Simulation summary

Formula	Functional	Remark	H(TS) − H(separated reactants) at 298 K on the doublet (S = 1/2) surface [kJ/mol]
gas-phase reaction between Si(CH₃)₄ and CH₃ yielding Si(CH₂)(CH₃)₃ and CH₄ by abstraction	PW6B95-D3(BJ)//ωB97X-D3(BJ)	the same calculation in ωB97M-V missed its lab check on activation energies	41.0